[CAM-B3LYP] Sm2Mn3Sb4S12 (C2/m), on the r2SCAN structure (remark: 4f levels left out): calculated Eg^dir = 4.55 eV [experiment: optical gap = 1.5 eV]
[r2SCAN meta-GGA] rock-salt titanium nitride (Fm-3m): elastic tensor component C33 = 621 GPa, elastic tensor component C44 = 179 GPa, elastic tensor component C66 = 179 GPa [experiment: C44 = 163 GPa (cubic)]
[r2SCAN0] rock-salt CoO (Fm-3m): calculated Eg^dir = 5.78 eV
[AM05] Ba4Ge3S9Cl2 (P63): calculated band gap = 2.65 eV [experiment: band gap = 2.91 eV (hexagonal)]
[MS2] cubic cobalt diselenide (Pa-3): magnetic moment = 0.33 μ_B/atom
[PBE+D3] orthorhombic lanthanum scandate: heat of formation = -3.61 eV/atom
[RPBE] kagome-staircase nickel orthovanadate: magnetic moment = 0.15 μ_B/atom
[optB86b-vdW] AlSb (F-43m): a = 6.188 angstrom [experiment: a = 6.13 Å (single crystal, 300 K)]